When SiH(NMe2)3 adsorbed on bare β-Si3N4(0001) (intact molecule, surface coverage 0.67 nm^-2) is calculated with r2SCAN+rVV10 (remark: the surface is metastable, as it has a lower form; at best metastable, as a reacted form is lower in r2SCAN+rVV10), the shortest bond from adsorbate Si to surface N is 2.22 Å, the shortest bond from adsorbate N to surface Si is 1.88 Å, the largest change in d(Si–N) from the free to the adsorbed molecule is 0.192 Å, the largest change in d(C–N) from the free to the adsorbed molecule is 0.060 Å and the largest change in d(Si–H) from the free to the adsorbed molecule is -0.020 Å.